Simulation summary

[r2SCAN+rVV10] GaAgTe₂ (I-42d): surface energy of the most stable (001) termination = 0.46 J/m²
[DFT (r2SCAN)] GaRh₂Ni₅ (P4/mmm), face: (0 0 1), element: Rh: surface energy of the most stable (001) termination = 2.22 J/m², Rh fraction of the (001) surface in top view = 51 %
[DFT (r2SCAN)] Zr₃InN₂ (P6₃/mmc), face: (0 0 1): surface energy of the most stable (001) termination = 1.15 J/m², (001) work function for the energetically most favorable termination = 4.04 eV
[r2SCAN+rVV10] MgS (F-43m), face: (0 0 1): surface energy of the most stable (001) termination = 1.21 J/m²
[DFT (r2SCAN)] Zr₇N₈ (R-3m), face: (0 0 1): surface energy of the most stable (001) termination = 0.49 J/m², (001) work function for the energetically most favorable termination = 5.43 eV
[DFT (r2SCAN)] Ra2Pa2O7 (Imma): surface energy of the most stable (001) termination = 0.90 J/m²
[r2SCAN+rVV10] SnZnAg₂S₄ (I-4), face: (0 0 1): surface energy of the most stable (001) termination = 0.58 J/m², (001) work function for the energetically most favorable termination = 6.17 eV
[DFT (r2SCAN)] Ag₂RaGeSe₄ (I-42m), face: (0 0 1): surface energy of the most stable (001) termination = 0.30 J/m²